According to HSE, tetragonal Nb1 Ni2 [I4/mmm, No. 139] has a calculated E_gap of 0.0 eV.
At the SCAN0 level, trigonal Al1 B1 P1 Sb1 [P3m1, No. 156] (+2% biaxial strain in the (0001) plane, other dimensions held) shows a calculated E_gap of 2.1 eV.
According to HSE, Hf4FeNi [P4/mmm] (on the lattice of Ti4FeNi) has a calculated E_gap of 0.0 eV.
According to HSE, tetragonal Ag1 Cu1 Zr4 [P4/mmm, No. 123] has a calculated E_gap of 0.0 eV.
According to GGA-PBEsol, Al6PAs4Sb [P3m1] (on the lattice of Ga6PAs4Sb) has a calculated E_gap of 0.5 eV.
According to DD-PBE0, trigonal Ag3 O4 P1 [P-3m1, No. 164] (+1% uniaxial strain along [11-20], other dimensions held) has a calculated E_gap of 2.4 eV.
According to GGA-PBEsol, monoclinic Hg1 S2 Se1 Zn2 [Cm, No. 8] (remark: doubtful: the gap is so narrow that the bands may be crossed or inverted) has a calculated E_gap of 0.0 eV.
At the GGA-PBEsol level, LiPtGa [P63/mmc] shows a calculated E_gap of 0.0 eV.
At the DFT-LDA level, cubic Au1 Hf2 Mo1 [Fm-3m, No. 225] shows a calculated E_gap of 0.0 eV.
At the HSE level, tetragonal Fr1 I2 K2 O1 Rb1 [I4mm, No. 107] shows a calculated E_gap of 2.4 eV.
According to DFT-LDA, tetragonal Cs2 F3 K1 [I4/mmm, No. 139] (remark: doubtful: it relaxed to a cell whose proportions differ from the given one's by over 8%) has a calculated E_gap of 2.9 eV.
According to WC, hexagonal Ag5 Sc1 [P-62m, No. 189] has a calculated E_gap of 0.0 eV.
At the DD-RSH-CAM level, Ga2Al2P3Sb [C2] (at 3 GPa) shows a calculated E_gap of 1.7 eV.
According to HSE, kesterite Ag₂ZnSnTe₄ (+2.25% biaxial strain in the (001) plane, other dimensions held) has a calculated E_gap of 0.8 eV.
According to PBEsol+SOC, WVSiGe3 [Amm2] has a calculated E_gap of 0.0 eV.
According to mTASK, tetragonal Be1 Cd1 Se2 [P-4m2, No. 115] (+0.5% biaxial strain in the (001) plane) has a calculated E_gap of 3.3 eV.